Relaxed structures from a DFT study of N on O's site near the interface of amorphous Al2O3 on amorphous InGaZnO4

They can include metastable forms and reference structures, such as a clean host or a free molecule. Learned potentials proposed many of the starting structures, and made any amorphous part.

A periodic cell (Al104Ga40In40NO315Zn40, charge +4, net moment 1 μB), relaxed in HSE06:
540
Lattice="11 11 0 -11 11 0 0 0 25.6374" pbc="T T T"
Ga -2.689 3.639 0.217
O -3.43 9.435 0.244
O 0.283 9.826 0.235
Ga -2.619 14.649 0.231
O 0.3 21.074 0.174
O 7.555 9.422 0.258
In 2.584 14.893 0.447
In 2.625 3.883 0.505
Zn 6.78 11.152 0.618
O 5.681 7.135 0.666
O -5.308 7.169 0.677
Zn -4.042 11.224 0.685
Zn 3.538 11.459 0.659
Zn -7.407 11.612 0.702
O -1.971 16.284 0.888
In -0.114 6.01 1.007
In -1.589 9.029 1.024
Ga -5.205 16.27 1.019
Ga 5.674 16.255 1.026
In -7.453 7.452 1.055
In 3.57 7.475 1.096
O 5.822 14.148 1.147
In -0.001 17.118 1.099
O 1.358 18.792 1.12
In -1.58 20.114 1.053
O -2.033 5.194 1.154
O 1.366 7.548 1.151
O -5.103 14.199 1.204
O 3.821 16.349 1.261
Zn -0.065 2.559 1.478
O 3.923 5.255 1.467
O -1.955 2.556 1.584
O 3.307 9.696 1.567
O 3.056 13.154 1.593
O -1.881 13.67 1.633
Zn 0.037 13.841 1.573
O -7.712 9.959 1.694
O 0.388 11.901 1.685
Zn 1.438 9.534 1.835
Zn -9.592 9.773 1.813
O -7.852 13.254 1.822
O 0.908 4.261 2.039
O 5.644 11.226 2.222
O 0.926 15.447 2.153
O -5.134 11.325 2.394
O 0.739 1.036 2.482
O -1.344 7.485 2.487
O -2.206 10.534 2.462
Ga 5.761 13.016 2.53
O -1.371 18.469 2.473
O 8.935 10.503 2.591
Ga -5.198 13.143 2.66
Zn -2.547 16.698 2.683
O -4.646 5.503 2.825
Zn -2.605 5.85 2.903
O -4.565 16.565 2.883
O -6.752 7.689 3.034
Ga -0.629 11.249 3.041
O 4.203 7.584 3.108
Zn 4.497 4.673 3.33
Ga -8.76 12.785 3.35
In 4.286 9.807 3.434
Ga 10.405 11.168 3.43
Ga 2.864 12.968 3.386
Zn -2.23 2.772 3.458
O 0.362 9.643 3.485
In -6.732 9.841 3.484
Zn -2.004 13.858 3.541
O 0.463 20.587 3.607
Ga 1.336 4.757 3.715
O 1.132 17.657 3.653
O 7.116 12.893 3.792
O -3.705 13.05 3.903
O 4.601 13.603 3.872
Zn 4.986 15.586 3.946
Ga -0.245 18.831 3.901
O 0.899 6.511 3.98
Ga -0.322 7.899 3.968
In -3.67 10.868 4.043
O -6.133 13.912 4.02
Ga 1.349 15.817 3.951
O 2.914 11.297 4.069
O -1.625 15.667 4.074
In -5.012 7.25 4.196
O 6.136 9.264 4.195
In 5.996 7.214 4.274
In 7.478 10.808 4.262
O 1.663 13.957 4.311
Zn 2.897 18.083 4.283
O -1.552 4.308 4.437
Zn 2.792 7.108 4.379
O -4.967 9.307 4.373
O -8.004 11.447 4.405
O 3.011 5.156 4.476
O -0.824 12.393 4.476
O 1.486 3.051 4.565
O 3.223 16.142 4.572
O -1.085 1.375 4.699
O -3.069 6.794 4.803
Zn 1.574 10.226 4.994
O -7.929 8.813 5.149
O 2.889 8.861 5.096
Zn -9.348 10.085 5.154
Ga -4.783 13.682 5.424
O 6.236 15.118 5.426
Zn -0.291 3.171 5.549
Ga 5.767 13.315 5.476
O -2.453 10.131 5.559
O -0.624 18.618 5.634
O 8.788 9.979 5.683
Zn 0.334 13.766 5.72
O -3.523 17.691 5.742
O -0.455 8.05 5.767
In -2.84 4.97 5.929
O -5.075 11.89 5.851
O 0.845 15.825 5.884
O 4.789 6.995 5.985
O 6.623 11.785 6.001
In -2.229 16.03 5.971
O -5.875 6.756 6.083
Zn -7.077 11.784 6.145
O -6.01 15.07 6.165
In 2.772 4.05 6.304
In 2.853 15.015 6.371
In -2.422 8.163 6.466
In -1.183 11.476 6.459
O -3.448 14.436 6.473
O 4.239 13.328 6.588
O -10.312 10.575 6.699
O 0.774 10.675 6.705
In 9.788 11.472 6.741
Zn 0.392 17.457 6.834
In -2.244 19.202 6.812
O 0.815 4.538 6.892
Zn 0.206 6.453 6.87
In -7.034 8.199 6.96
In 3.7 8.389 6.964
O -1.023 13.507 7.112
O -1.157 2.559 7.192
Zn 2.881 11.932 7.152
O -7.754 13.253 7.22
O 1.652 13.476 7.223
O -1.746 6.276 7.33
Zn 6.146 6.521 7.3
O -6.692 10.27 7.34
O 4.175 10.41 7.339
Zn -5.356 5.367 7.418
N -5.794 15.618 7.364
O 1.665 7.699 7.634
In -4.534 10.719 7.579
O -1.538 17.065 7.616
O 1.804 18.65 7.564
O -3.98 8.684 7.691
O -3.62 4.354 7.759
In 6.461 10.787 7.784
O 4.025 4.956 7.887
O 6.995 8.676 7.875
Ga 0.781 9.321 7.968
O 4.009 15.496 8.015
Ga 0.877 20.265 7.952
O -2.561 11.402 8.063
In -2.943 13.501 8.329
O 8.489 11.375 8.403
O -0.836 19.798 8.475
O -4.915 12.795 8.601
In 8.094 13.552 8.589
Ga 4.457 13.716 8.567
O -0.878 9.082 8.743
O 6.1 12.853 8.674
Ga -6.675 13.342 8.715
In 0.181 3.325 8.751
In 0.246 13.972 8.819
Zn -2.636 5.568 9.019
O 4.268 8.316 9.033
O -6.761 8.244 9.054
O 3.398 12.153 9.186
O -4.992 6.07 9.308
O 2.005 9.756 9.345
Ga -7.029 10.104 9.258
Ga 3.93 10.208 9.252
Zn -2.441 16.551 9.307
O -4.764 17.139 9.252
O 0.061 1.246 9.379
O -9.026 9.712 9.367
O -1.793 14.759 9.521
Zn 2.258 7.606 9.599
O -7.362 11.884 9.616
O -0.012 12.064 9.574
Zn 2.28 18.584 9.602
O -1.626 3.936 9.669
In -4.615 8.121 9.654
O -5.092 10.226 9.719
O 5.747 10.382 9.847
In 6.38 8.232 9.851
O 1.655 3.975 9.986
In -1.613 10.884 9.967
Zn -9.268 11.574 10.008
O 1.649 14.9 9.98
Ga 4.795 5.351 10.201
Zn 1.695 11.49 10.173
O -6.585 14.511 10.181
Ga -0.949 18.979 10.152
O -2.678 7.118 10.264
Ga -0.999 7.926 10.255
O 0.508 6.944 10.444
In 9.55 11.308 10.446
O 4.537 14.434 10.373
Ga 4.741 16.29 10.407
O 0.516 17.938 10.398
O -2.608 18.163 10.363
Zn -4.802 12.041 10.534
Zn 6.1 12.29 10.595
O -2.891 12.411 10.558
O 3.304 6.429 10.684
O 8.023 12.727 10.661
O 3.249 17.412 10.773
Ga 2.836 3.089 11.172
Ga 2.869 14.022 11.159
O -1.154 20.442 11.292
O -1.228 9.397 11.389
In 1.226 16.345 11.591
In -1.846 3.092 11.739
In 1.187 5.37 11.678
O 2.167 12.443 11.727
O -8.886 12.5 11.661
O -7.58 9.353 11.838
O 3.395 9.36 11.838
In -1.897 13.757 11.763
O 5.491 5.926 11.917
Ga -6.747 7.51 12.013
Ga 4.237 7.501 11.964
O -5.083 8.465 12.029
O 5.9 8.491 12.004
O -5.557 5.922 12.061
Zn -3.495 6.392 12.052
O -0.138 14.719 12.122
Zn -3.423 17.296 12.072
O -5.694 12.205 12.212
O -0.046 3.743 12.319
O 5.24 12.218 12.275
O -2.866 15.522 12.395
O -0.891 1.066 12.482
O 2.847 4.299 12.512
O -2.895 4.662 12.496
Zn -6.022 10.335 12.494
Zn 4.955 10.345 12.497
O 2.843 15.262 12.483
O -0.854 12.115 12.851
Ga 0.903 1.274 12.976
Ga 0.97 12.298 13.104
Ga -1.169 19.961 13.096
Ga -1.196 8.983 13.198
O -2.681 18.814 13.231
O -2.687 7.801 13.29
Ga -8.718 9.103 13.302
Ga 2.286 9.106 13.328
Zn 4.398 4.921 13.387
O 0.547 19.256 13.411
O 3.278 7.334 13.488
O 0.551 8.29 13.468
Zn 4.334 15.88 13.472
O 3.247 18.36 13.518
O 0.595 16.583 13.645
O 0.596 5.639 13.711
Ga -5.038 13.038 13.673
Ga 5.969 13.037 13.707
Ga -4.304 8.47 13.835
Ga 6.713 8.472 13.817
O -9.503 10.752 13.844
O -3.181 13.203 13.764
O 7.831 13.214 13.768
O 1.572 10.768 13.907
Al -0.033 14.985 13.877
O -5.109 14.846 13.986
O 5.877 14.831 14.037
Al 0.042 4.027 14.134
Al -3.27 4.105 14.121
O -4.764 10.217 14.109
O 6.259 10.215 14.095
Al -3.236 15.075 14.065
O 0.998 13.642 14.33
O 0.812 2.429 14.358
O 9.524 10.01 14.563
Al 0.645 17.963 14.646
Al 0.64 7.016 14.72
O -1.494 9.946 14.706
In -1.691 12.059 14.835
In 9.311 12.116 14.8
O -1.532 14.875 14.841
O -1.59 3.835 14.896
O -3.529 16.607 15.018
O -3.55 5.611 15.096
O 3.145 9.233 15.077
O -7.912 9.256 15.087
O 5.742 7.618 15.221
O 4.143 5.695 15.324
Al -7.37 7.532 15.335
Al 3.665 7.508 15.312
O -5.272 7.637 15.262
O -5.681 12.48 15.353
O 5.341 12.468 15.384
O 4.13 16.722 15.353
Al 1.986 10.447 15.644
Al -9.09 10.462 15.589
O -0.805 18.264 15.583
O -0.785 7.251 15.704
Al -4.829 10.965 15.704
Al 6.197 10.953 15.701
O 3.053 3.392 15.792
O 2.004 6.787 15.764
O 3.073 14.43 15.831
Al -5.162 16.704 15.823
O 1.966 17.779 15.75
Al -5.185 5.735 15.875
Al -1.172 20.002 16.028
Al 1.38 2.514 16.081
O 0.671 4.256 16.064
Al 2.465 5.048 16.062
Al -2.363 6.514 16.099
Al 1.397 13.556 16.095
Al 2.476 16.074 16.126
Al -2.358 17.508 16.053
Al -1.154 8.988 16.202
O -3.192 11.346 16.234
O 7.843 11.338 16.23
O 8.183 8.28 16.328
O -8.777 11.996 16.293
O 2.24 12.024 16.284
O -2.828 8.257 16.393
O 0.528 9.655 16.354
O -0.465 12.9 16.432
Al -6.405 13.787 16.385
Al 4.602 13.79 16.397
O 0.706 15.285 16.378
O 0.462 20.686 16.355
O -0.506 1.874 16.508
Al -1.217 3.573 16.71
Al -1.143 14.605 16.676
O -5.474 9.783 16.825
O 5.547 9.76 16.803
O -5.245 15.118 16.762
O 5.739 15.128 16.791
Al 6.52 8.227 16.936
Al -4.499 8.242 16.958
O -2.079 5.154 17.238
O -2.912 13.831 17.228
O -2.066 16.164 17.193
O -7.048 7.7 17.294
O 3.977 7.67 17.286
O 8.058 13.83 17.283
O -4.364 6.41 17.409
O -4.323 17.406 17.351
Al -3.738 4.352 17.649
Al -3.705 15.336 17.612
O -8.274 10.195 17.724
O 2.754 10.184 17.67
O 2.516 5.203 17.834
Al 4.202 9.314 17.84
Al -3.089 12.185 17.779
Al 7.908 12.168 17.788
Al -6.819 9.339 17.858
O 4.297 12.934 17.891
O -6.703 12.954 17.899
O 2.598 16.245 17.887
O 1.53 2.567 18.064
Al 1.021 9.589 18.054
Al -8.348 12.063 18.125
Al 2.643 12.065 18.115
O 1.541 13.547 18.091
Al 0.985 20.596 18.059
Al 2.727 6.875 18.295
O -0.842 9.089 18.436
Al 2.747 17.907 18.353
O -0.671 3.508 18.523
O 1.372 7.954 18.547
O -0.7 14.506 18.526
Al 1.133 15.332 18.493
O -0.81 20.092 18.539
Al 1.153 4.306 18.624
O 6.49 11.537 18.646
O -4.506 11.571 18.646
O 1.393 18.986 18.596
Al -0.112 1.782 18.653
O -4.264 8.52 18.735
O 6.737 8.498 18.717
O -1.662 11.814 18.739
Al -0.1 12.798 18.677
O 0.864 11.178 18.838
O 9.317 11.824 18.79
O 0.117 5.74 18.902
O -10.15 11.194 18.86
O 0.117 16.771 18.857
Al -3.786 17.785 19.146
Al -1.552 5.053 19.231
Al -3.79 6.812 19.167
Al -0.3 7.437 19.244
Al -1.527 16.06 19.209
O -2.05 6.848 19.343
O -3.541 15.764 19.323
O -2.053 17.846 19.346
Al -0.295 18.446 19.275
O -3.546 4.776 19.356
Al -5.873 12.547 19.442
Al 5.104 12.52 19.421
O -6.448 9.374 19.645
O 4.557 9.365 19.628
Al -1.509 10.287 19.605
Al 9.488 10.29 19.633
Al -4.608 10 19.78
Al 6.389 9.982 19.777
O 3.459 6.74 19.909
O -7.632 11.915 19.869
O 3.372 11.883 19.852
O 3.469 17.779 19.963
O 1.904 4.237 20.314
O 1.861 15.26 20.286
O -5.039 6.435 20.384
O 5.956 6.407 20.358
O -5.029 13.836 20.444
O 5.93 13.865 20.369
O 0.488 1.879 20.519
O 8.009 10.121 20.505
O -2.989 10.175 20.485
O 0.444 12.878 20.466
Al 4.822 7.763 20.713
Al -10.023 11.19 20.725
Al 0.962 11.162 20.712
Al -6.152 7.796 20.755
O 2.086 9.738 20.841
Al -4.837 15.643 20.771
Al 6.136 15.675 20.778
Al -7.188 10.521 20.929
Al 3.747 10.48 20.907
O -5.402 11.391 20.871
O 5.617 11.396 20.888
O -1.227 15.726 20.943
O -1.247 4.666 20.951
Al 2.953 5.483 21.032
O 0.118 7.484 20.966
O -8.895 9.843 20.981
O -0.55 10.301 21.047
Al 2.941 16.468 21.015
O 0.136 18.479 21.004
O -0.53 21.356 21.068
Al 1.319 14.01 21.411
Al 1.338 3.029 21.459
O -4.813 8.835 21.48
O 6.141 8.802 21.465
O 4.366 15.584 21.634
O 4.376 4.594 21.651
Al 1.665 8.141 21.748
Al 6.528 12.786 21.687
Al 0.036 5.782 21.773
Al -4.408 12.696 21.785
Al 0.08 16.761 21.805
Al 1.706 19.135 21.779
O -7.385 8.222 22.033
O 3.6 8.156 22.015
O 1.804 6.25 22.125
Al 7.579 9.522 22.097
Al -3.388 9.633 22.112
O 1.842 17.262 22.147
O -2.737 13.324 22.202
O 8.187 13.28 22.228
O -3.836 4.825 22.304
O -3.795 15.839 22.288
Al -2.148 4.163 22.416
Al -2.113 15.15 22.365
O 0.991 11.403 22.526
O -8.274 13.43 22.465
O 2.688 13.415 22.456
O 0.447 3.94 22.624
O 0.474 14.964 22.599
O -7.04 10.922 22.741
O 3.86 10.89 22.708
Al -0.382 10.183 22.843
O -10.058 11.419 22.842
Al -0.502 21.017 22.782
Al 4.12 14.35 22.879
Al -6.84 14.379 22.916
O -1.972 19.886 22.882
O -1.212 5.978 23.024
O -1.945 9.064 22.981
O -3.943 11.13 23.025
O 7.061 10.994 23.091
O -5.376 13.403 23.134
O 5.583 13.359 23.078
O -1.162 16.874 23.135
O 0.77 8.801 23.27
Al -8.412 11.838 23.264
Al 2.462 11.817 23.274
O 0.754 19.79 23.273
Al 4.131 7.84 23.638
Al -4.416 5.731 23.719
O 5.035 6.387 23.68
O -5.951 6.456 23.667
Al -1.728 7.451 23.727
Al -6.835 7.92 23.651
Al 5.332 10.767 23.675
Al 8.339 12.258 23.688
Al -4.411 16.71 23.696
Al -5.583 10.827 23.752
Al -2.326 12.618 23.797
Al -1.723 18.366 23.796
O 9.776 11.272 23.971
O -1.661 14.462 24.145
O -1.73 3.686 24.19
O -3.404 7.128 24.218
O 5.343 9.074 24.248
O -1.005 11.465 24.168
O -3.419 18.099 24.234
Al 0.047 3.787 24.284
O -5.615 9.129 24.266
Al 0.113 14.902 24.281
O 4.055 14.445 24.644
Al 0.467 0.607 24.733
O -6.924 14.454 24.704
O 2.82 7.944 24.793
O 2.846 19.091 24.792
O 2.145 11.468 24.933
O -8.713 11.641 24.943
Al 1.04 8.326 24.998
Al -5.236 13.638 25.024
Al 5.685 13.601 24.988
Al 1.052 19.434 25.017
O -4.323 4.568 25.103
O 5.151 11.761 25.143
O 7.465 12.879 25.119
O -4.298 15.539 25.074
O 0.349 2.31 25.224
O 1.022 4.919 25.199
O -0.73 7.592 25.208
Al -4.447 8.179 25.202
Al 6.542 8.17 25.199
O -5.748 11.808 25.248
O -3.453 12.93 25.172
O 1.02 16.101 25.189
O -0.734 18.731 25.238
O 0.597 13.532 25.294
Al 0.441 11.687 25.452
